Relaxed structures from a DFT study of the gas-phase ligand exchange SnCl2 + SiH(CH3)3 → SnHCl + SiCl(CH3)3

They can include metastable forms and fragments. Learned potentials proposed many of the starting structures.

The reactants' complex (3 C, 2 Cl, 10 H, 1 Si and 1 Sn atoms, singlet), relaxed in ωB97X-D3(BJ):
17
pbc="F F F"
Sn -2.615 -0.291 2.057
Cl -1.349 -2.16 2.781
Cl -3.227 -1.144 -0.078
C -0.544 1.099 -1.518
H 0.122 1.002 -2.391
H -0.72 2.172 -1.345
H -1.504 0.621 -1.765
Si 0.233 0.288 -0.033
H -0.732 0.515 1.127
C 0.497 -1.536 -0.256
H -0.447 -2.05 -0.484
H 1.196 -1.702 -1.093
H 0.925 -1.991 0.649
C 1.792 1.16 0.507
H 2.565 1.073 -0.275
H 2.195 0.716 1.43
H 1.614 2.231 0.688
